Computed values

## tetragonal SrHI (strontium hydride iodide) (P4/nmm), isolated sheet, 2-layer
HSE06+D3 results
electron affinity: 2.3 eV